Calculated properties

1. BiSb$_{5}$Te$_{9}$ [Cm, #8], biaxially strained by +2.4% in the (001) plane, cell otherwise fixed: PBE+D3(BJ) energy relative to the unstrained structure 10.71 meV per atom, average in-plane normal stress (+ tensile, − compressive) 2.131 GPa
2. MoAg [Pm$\bar{3}$m, #221]: r2SCAN meta-GGA DOS within ~0.2 eV of E$_{F}$ 1.252 states/eV per atom, energy relative to the P21/m phase 613.8 meV per atom